Computed values

## Si(111), with one CH3 on each top Si atom, recoil ejection of Si from the surface, kick along the outward normal to the Si atom, which has 4 Si-Si bonds to the surface and lies 3.09 Å below the highest atom, 1.15 nm² cell at 0 K, one trajectory after a recoil of 16.5 eV
r2SCAN molecular dynamics results
restoring force on the silicon atom at t = 5.14 fs: 4.06 eV/Å
restoring force on the silicon atom at t = 10.62 fs: 4.37 eV/Å
restoring force on the silicon atom at t = 15.57 fs: 5.09 eV/Å
restoring force on the silicon atom at t = 22.27 fs: 6.20 eV/Å
restoring force on the silicon atom at t = 30.32 fs: 3.83 eV/Å
restoring force on the silicon atom at t = 37.8 fs: 3.53 eV/Å